DFT results

| crystal | symmetry | method | E_form [eV atom⁻¹] |
|---|---|---|---|
| SrGaP | Pnma | r2SCAN | -0.71 |